DFT results

| Crystal | Symmetry | Method | Remark | Energy of mixing from V6NiP and V6CuP in the P3 structure [meV/atom] |
|---|---|---|---|---|
| NiCu2V18P3 | P3 | r2SCAN+rVV10 | doubtful: it includes the strain energy of another functional's geometry | 0.548 |